Within r2SCAN, NaBaP3O9·3H2O (P-1) is found to have a hole mass (at 6° from the normal to the bc plane) of 17 m_e and a hole mass (at 9° from [011]) of 37 m_e.
Co3TiO8 (#186) was studied in r2SCAN+U, where its electrons per atom (filled shells, Co 3d) equals 6.9, its band centre from the valence band top (filled shells, Co 3d) equals -3.37 eV, its electrons per atom (filled shells, Ti 3d) equals 1.8, its band centre from the valence band top (filled shells, Ti 3d) equals -3.46 eV, its electrons per atom (filled shells, O 2p) equals 4.8 and its band centre from the valence band top (filled shells, O 2p) equals -2.93 eV.